At the r²SCAN on r²SCAN+rVV10 geometries level, a free-standing La2O3 (0001) thin film of 6 cation layers (hexagonal, P-3m1) (indexed on a 3.9 × 3.9 × 6.1 Å cell, 2×2 cell, bare, doped with 1 Hf for La and 1 N for O per 53 Å² cell, dopants in the second cation layer) (remark: not checked against measurements) shows a solution energy (taking up monoclinic HfO2 and NH3 and giving off hexagonal La2O3 and H2O) of 3.452 eV per Hf and a change in vacuum-level offset upon doping (face nearer the dopants minus far face) of 0.15 eV.